Calculated properties

When As2La2Pd (space group P6_3/mmc) is calculated with r²SCAN-L, the density of states N(E) averaged over approximately E_F ± 0.2 eV is 0.175 states/eV per atom.

We ran EV93 on CrCu4 (space group I4/m) and found that its density of states N(E) averaged over approximately E_F ± 0.2 eV is 0.486 states/eV per atom, its spin polarization around the Fermi energy is 26.76 % and its largest local magnetic moment (spin contribution) is 3.162 μB.

When Hf3P4Ta (space group P3m1) (at the lattice parameters of Hf3ZrP4) is calculated with BEEF-vdW, the density of states N(E) averaged over approximately E_F ± 0.2 eV is 0.362 states/eV per atom.

We ran DFT (PBEsol) on PtSi2 (space group Pnnm) and found that its density of states N(E) averaged over approximately E_F ± 0.2 eV is 0.328 states/eV per atom, its arithmetic mean of the Voigt and Reuss shear moduli is 71.36 GPa, its Young's modulus E in the Hill approximation is 187.3 GPa, its ν (Hill average) is 0.312, its polycrystalline P-wave velocity is 5.441 km/s and its transverse elastic wave velocity in the polycrystal is 2.843 km/s.

We ran r2SCAN meta-GGA on YGaI (space group P-3m1) and found that its density of states N(E) averaged over approximately E_F ± 0.2 eV is 0.201 states/eV per atom.

When BaCaScTiO6 (space group F-43m) (on the lattice of BaSrScTiO6) is calculated with PBEsol+U, the density of states N(E) averaged over approximately E_F ± 0.2 eV is 0.589 states/eV per atom.

We ran r²SCAN+rVV10 on B31 NiSi ([001]–[010] shear strain: +6.75%) and found that its density of states N(E) averaged over approximately E_F ± 0.2 eV is 0.289 states/eV per atom.

When AuIr5 (space group Cmmm) is calculated with DFT (PBEsol), the density of states N(E) averaged over approximately E_F ± 0.2 eV is 1.258 states/eV per atom.